DFT results

Calculations on in-plane Pd diffusion at the Cu(111)/TiN(111) coincidence interface (Ti-terminated TiN) (4:3 surface unit cells, twist angle 30°, in-plane strain in TiN of -2.4% and -2.4%) with RPBE (remark: the same calculation in r2SCAN missed its lab check; an idealized interface) yield an energy of the substitutional Pd above the most stable state of Pd there of 0.00 eV and an energy of the pair of substitutional Pd and a vacancy on Cu sites above the most stable state of Pd there of 0.88 eV.